acetylacetone (enol) adsorbed on InP(100)-(2×2), ending in P dimers with one H each, coverage 0.72 per nm², intact by HSE06-D3//r2SCAN+rVV10 (remark: not checked against measurements) -> E_ads (negative for stable adsorption) -0.89 eV
an extra Rh atom in amorphous La2Si2O7, charge +1, mean over cells by r2SCAN+rVV10 on r2SCAN geometries (remark: not checked against measurements; a learned potential made the glass) -> migration barrier over 10 Å from the lowest-energy site 2.45 eV
low quartz (O2Si), Li–N defect pair (Li_i–N_O), charge -1, spin 1/2, about C1 symmetry, nucleus: Li with 3 O at 1.85 to 2.10 Å, 1 N at 1.89 Å and 1 Si at 2.51 Å, part of the defect, 2.7 Å from the atom with the most spin by DD-PBE0 on HSE06 geometries (remark: this charge is never the stable one) -> a_iso(⁷Li) 1.48 MHz, anisotropic ⁷Li hyperfine constant b (A∥ = a + 2b) 0.85 MHz, ⁷Li quadrupolar coupling constant CQ 0.27 MHz, spin-up minus spin-down electron count in the atom's Voronoi cell 0.004 electrons
a Ga vacancy near the interface of HfO2 on GaN(0001), 6.1 Å into the GaN from interface 1, the Ga face, (0001), of GaN against HfO2, at a site bonded to 4 N by HSE06 (remark: one site in one model) -> integrated spin density in charge state -3 0.00 Bohr magnetons, shortest N-N distance across the vacancy in charge state -3 3.45 angstrom
zircon-type O4SiZr, vacancy–Y defect pair (V_O–Y_Zr), charge 0, spin 1/2, about Cs symmetry, nucleus: O with 1 Si at 1.61 Å and 2 Zr at 2.15 to 2.30 Å, 1.61 Å from the atom with the most spin, mean of 2 alike by r2SCAN on HSE06 geometries (remark: this charge is never the stable one; in a test radical the isotropic part was over 25% off the all-electron value) -> ¹⁷O A_iso -33.6 MHz, anisotropic ¹⁷O hyperfine coupling constant b (A∥ = a + 2b) -9.88 MHz
polar orthorhombic (Pca21) HfO2 with Y on 6.25% of the cation sites and compensating vacancies on 1.56% of the O sites, (001) film at -3% biaxial strain, one quasi-random Hf30Y2O63 cell, lowest unconstrained path found for polarization reversal in 32 formula units by HSE06 on r2SCAN+rVV10 geometries (remark: not checked against measurements; the path passes a structure below both polar states) -> barrier height for polarization switching 27.8 meV per formula unit
Mo(PF3)6(a) → Mo(PF3)5(a) + PF3(a) on Mo(110) precovered with 8.0 × 10¹⁴ CO/cm², 1.75 nm² cell by harmonic transition-state theory on optB88-vdW//rev-vdW-DF2 (remark: the same calculation in rev-vdW-DF2 missed its lab check on clean surfaces' barriers; may be too fast, as any rise to the separated fragments isn't counted) -> log10(k1/s⁻¹), forward step, T = 200 °C 0.2, log10(k1/s⁻¹), forward step, T = 300 °C 2.6, log10(k1/s⁻¹), forward step, T = 400 °C 4.2, log10 γ (reaction probability per gas-phase collision with the surface, no blocking by the layer, 300 °C) -8.3
WBr5 + TiCl4 → WBr4Cl + TiBrCl3 (gas-phase ligand exchange) by CCSD(T)//ωB97X-D3(BJ) (remark: not checked against measurements; strong spin-orbit coupling is left out) -> 298 K reaction enthalpy 0.7 kJ/mol
m-ZrO2 (111) slab in vacuum (P21/c, 6 cation layers), bare, doped with 1 Sr for Zr and 1 O vacancy per 49 Å² cell, dopants in the second cation layer by PBEsol on r2SCAN+rVV10 geometries (remark: not checked against measurements; includes a lasting rearrangement of the host) -> energy of solution of rock-salt SrO with formation of monoclinic ZrO2 0.145 eV per Sr, vacuum-level offset of the doped film minus that of the undoped film (dopant-side face relative to the opposite face) -0.46 eV
h-BN, vacancy–C defect pair (V_N–C_N), at the measured lattice, charge +1, spin 1/2, about Cs symmetry by r2SCAN on HSE06 geometries -> total spin-up minus spin-down population of the B atoms 0.10 electrons, total spin-up minus spin-down population of the C atoms 0.57 electrons, total spin-up minus spin-down population of the N atoms 0.32 electrons
dissociation of adsorbed CH2CHCHC into adsorbed CHCHCHC and H on Co(0001) by rev-vdW-DF2 (remark: not checked against measurements) -> ΔrE for separately adsorbed species -0.19 eV
3C-SiC in F-43m, Fe on Si's site, neutral by r2SCAN + T-matrix (remark: not checked against measurements) -> ν_res, lowest resonant scattering frequency of phonons, sharp or broad, from phase shifts 7.4 THz